Calculated properties

ZnInGaO4 in R3m, Pt on Zn's site, ordered model, charge +2, 2 unpaired electrons, no free-carrier scattering, averaged over directions by r²SCAN + T-matrix and Boltzmann transport (remark: this method missed its lab check on dopants that give free carriers; the defect's scattering is probably a little low; leaves out scattering by the defect's spin or reorientation; the real, disordered material conducts heat much less well) => threshold defect concentration (10% decrease in lattice thermal conductivity κ_lat, 300 K) 9.5e+18 cm⁻³, threshold defect concentration (50% decrease in lattice thermal conductivity κ_lat, 300 K) 1.9e+20 cm⁻³
3C-SiC in F-43m, interstitial Pt, charge +2, no free-carrier scattering by HSE06 (partly with r²SCAN force constants) + T-matrix and Boltzmann transport (remark: the same calculation in r2SCAN missed its lab check on dopants that give free carriers; the defect's scattering is probably a little low; may not be converged in the phonon mesh; from a small supercell, whose images affect the defect strongly) => threshold defect concentration (10% decrease in lattice thermal conductivity κ_lat, 300 K) 1.3e+18 cm⁻³, threshold defect concentration (50% decrease in lattice thermal conductivity κ_lat, 300 K) 2.2e+19 cm⁻³
tetragonal germanium(IV) oxide, tungsten replacing germanium, +2 charge state, excluding phonon scattering by free carriers, isotropic average by HSE06 (partly with r²SCAN force constants) + T-matrix and Boltzmann transport (remark: the same calculation in r2SCAN missed its lab check on dopants that give free carriers; the defect's scattering is probably a little low) => threshold defect concentration (10% decrease in lattice thermal conductivity κ_lat, 300 K) 1.7e+19 cm⁻³, threshold defect concentration (50% decrease in lattice thermal conductivity κ_lat, 300 K) 2.7e+20 cm⁻³